DFT results

| Crystal | System | Functional | Remark | Effective correlation energy U_eff at charge state 0 [eV] | Effective correlation energy U_eff at charge state -1 [eV] |
|---|---|---|---|---|---|
| one C atom replacing Si in the vicinity of the SiO$_{2}$/4H-SiC(1-100) interface | 1.3 Å from interface 2 inside the 4H-SiC, coordinated by 3 C and 1 O | hybrid DFT (HSE06) | one site in one model; this method missed its lab check | 4.33 | -0.59 |